DFT results

Task: estimate the ωB97M-V//ωB97X-D3(BJ) result for the reaction WSF2⁺(g) → WF2⁺(g) + S(g) (remark: not checked against measurements).
Answer: dissociation energy at 0 K 5.02 eV

Q: What does ωB97M-V//ωB97X-D3(BJ) give for the gas-phase dissociation BCl(OiPr)⁺ → BCl + OiPr⁺ (rearranged) (remark: not checked against measurements)?
A: The dissociation energy at 0 K is 3.53 eV.